First-principles data

compound & system & method & kinetic energy of Si along the surface normal at t = 4.74 fs [eV] & kinetic energy of Si along the surface normal at t = 9.93 fs [eV] & kinetic energy of Si along the surface normal at t = 14.57 fs [eV] & kinetic energy of Si along the surface normal at t = 20.62 fs [eV] & kinetic energy of Si along the surface normal at t = 27.5 fs [eV] & kinetic energy of Si along the surface normal at t = 34.11 fs [eV] \\
\hline
β-Si$_{3}$N$_{4}$(0001) (clean, reconstructed surface) & recoil ejection of Si from the surface, kick along the outward normal to the Si atom, which has 4 Si-N bonds to the surface and lies 0.61 Å below the highest atom, 1.50 nm² cell at 0 K, one trajectory after a recoil of 19.68 eV & r2SCAN molecular dynamics & 17.06 & 14.47 & 12.43 & 10.17 & 7.37 & 5.63 \\